Within r2SCAN+rVV10, TlGdSiSe4 (No. 4) is found to have an average Bader volume of Tl of 31.0 Å³, an average Bader volume of Gd of 17.7 Å³, an average Bader volume of Si of 7.7 Å³ and an average Bader volume of Se of 33.7 Å³.
Within DFT (r2SCAN), monocalcium aluminate (No. 11) is found to have a hydrostatic pressure coefficient of the energy gap of 16.1 meV/GPa, a theoretical band gap volume deformation potential of -2.70 eV, a theoretical dE_g^dir/d ln V of -8.33 eV and a bulk modulus under hydrostatic loading of 168 GPa.
Hg2ZnSe3 (Cc) was studied in hybrid DFT (HSE06), where its theoretical band gap Eg equals 0.57 eV.
BaAg2 (No. 191) was studied in DFT (r2SCAN), where its unscreened Drude plasma frequency ħω_p equals 4.06 eV, its lowest principal unscreened plasma frequency equals 3.26 eV, its ħω of the lowest plasmon equals 7.62 eV, its plasmonic quality factor −ε1/ε2 at 633 nm equals 0.63, its solar absorptance at zero transmittance equals 43 % and its daylight transmittance of a 10 nm film equals 41 %.
Cd2ZnTe3 (No. 9) was studied in r2SCAN+rVV10, where its elastic stiffness C46 equals -6.2 GPa.
Within DFT (r2SCAN), Ti6Zn5Ga (No. 65) is found to have a net spin moment of 0.01 μB per atom.
ScB2C (No. 55) was studied in DFT (r2SCAN), where its B–C nearest-neighbor distance equals 1.57 Å and its Sc–C nearest-neighbor distance equals 2.43 Å.
Within DFT (r2SCAN), Sr3Au2 (R-3) is found to have a bulk modulus B0 of 30 GPa.
Within DFT (r2SCAN), MgZnSi2As4 (I-4) is found to have an average Bader volume of Mg of 6.9 Å³, an average Bader volume of Zn of 16.2 Å³, an average Bader volume of Si of 13.6 Å³ and an average Bader volume of As of 32.3 Å³.
Within DFT (r2SCAN), LaTiSbO6 (No. 163) is found to have a Ti–O nearest-neighbor distance of 1.97 Å, a Sb–O nearest-neighbor distance of 1.98 Å and a La–O nearest-neighbor distance of 2.46 Å.
Within DFT (r2SCAN), Cu6Au2Al (No. 12) is found to have a ρλ figure of merit along the worst transport axis of 11.7 ×10⁻¹⁶ Ω m².
HfZrTi (No. 194) was studied in DFT (r2SCAN), where its L* equals 81, its CIELAB a* equals -1, its colour coordinate b* equals 2 and its chroma C* equals 2.
Within DFT (r2SCAN), antiperovskite Ti3InN is found to have a real permittivity ε′ at 633 nm of 13 and a dielectric loss factor ε″ at 633 nm wavelength of 18.
Within r2SCAN+rVV10, CsScP2Se4S3 (No. 5) is found to have a modulus of the scandium nuclear quadrupole coupling e²Qq/h of 4.97 MHz, a highest ν_NQR(Sc) of 1.00 MHz, a principal EFG component Vzz at the P site of 3.34 ×10²¹ V/m² and a η of the EFG at P of 0.15.
Within DFT (r2SCAN), Cr4V2O9 (P-3c1) is found to have an average on-site plus induced spin moment μs per V of 1.82 μB.
Within r2SCAN+U, Li3Cr2(PO4)2F2 (P-1) is found to have an average Bader volume of Li of 3.0 Å³, an average Bader volume of Cr of 8.9 Å³, an average Bader volume of P of 2.8 Å³, an average Bader volume of O of 15.3 Å³ and an average Bader volume of F of 12.9 Å³.
Within DFT (r2SCAN), Ni9IrGe2 (No. 123) is found to have a Ni–Ge nearest-neighbor distance of 2.49 Å, a first-neighbor distance r(Ni–Ni) of 2.50 Å and a Ni–Ir nearest-neighbor distance of 2.52 Å.
Within r2SCAN+U+rVV10, CoSb2O3Br2 (No. 2) is found to have a bulk modulus B0 of 28 GPa.
SrLaSi4N7 (No. 186) was studied in DFT (r2SCAN), where its electron occupation of the 5d subshell per lanthanum atom equals 1.4, its barycentre of the filled part of the La 5d band referenced to the valence band edge Ev equals -3.01 eV, its electron occupation of the 4f subshell per lanthanum atom equals 0.3, its barycentre of the filled part of the La 4f band referenced to the valence band edge Ev equals -1.62 eV, its electron occupation of the 3p subshell per silicon atom equals 1.2 and its barycentre of the filled part of the Si 3p band referenced to the valence band edge Ev equals -4.80 eV.
Within DFT (r2SCAN), LiRhPtSi (No. 216) is found to have a DOS at EF with SOC of 0.31 per eV per atom and an E_coh with spin-orbit coupling of 5.00 eV atom⁻¹.
C3H5F5N2O2V2 (No. 4) was studied in r2SCAN+rVV10, where its N–H nearest-neighbor distance equals 1.02 Å, its C–H nearest-neighbor distance equals 1.07 Å, its V–O nearest-neighbor distance equals 1.59 Å, its H–F nearest-neighbor distance equals 1.76 Å and its V–F nearest-neighbor distance equals 1.92 Å.
La2Ag3ZnAl4 (No. 115) was studied in DFT (r2SCAN), where its Ag–Al nearest-neighbor distance equals 2.57 Å, its Zn–Al nearest-neighbor distance equals 2.62 Å and its La–Al nearest-neighbor distance equals 3.37 Å.
Within r2SCAN+U+rVV10, FrTi2Br7 (No. 11) is found to have a net spin moment of 0.00 μB per atom.
Within DFT (r2SCAN), YMg2Pt9 (P4/mmm) is found to have a PDOS(EF) of yttrium 4d orbitals per eV per atom of Y of 0.37 and a PDOS(EF) of platinum 5d orbitals per eV per atom of Pt of 0.82.